Simulation summary

Crystal  Space group  Case  Theory  Remark  Result
GaNbF6  P312  +1.6% biaxial strain in the (0001) plane, other dimensions held  rMS-RPBEl  -  energy relative to the unstrained cell -0.560 meV/atom; mean in-plane stress, positive in tension 0.184 GPa
BaSbBiO6  P312  -  DFT-PBEsol  doubtful  hole mass (harmonic mean over directions) 4.409 m_e
PbIn2I4  C2/m  -  DFT-PBEsol  without LO-TO splitting  highest zone-center phonon frequency 96 cm⁻¹
CuPtScMg  F-43m  -  DFT-PBEsol  -  formation energy -0.66 eV per atom
AgCd3Ba2Ge4  C222  -  hybrid DFT (HSE06)  -  volume 24.6 Å³ per atom
GaInBP3  P6_3mc  -  sX-LDA  -  theoretical band gap 0.24 eV
MoNb7Ta4  I4/mmm  -  DFT (r2SCAN)  -  formation energy -0.02 eV per atom
TlOsCl6  R-3m  -  hybrid DFT (HSE06)  -  largest spin moment on one atom 2.150 μB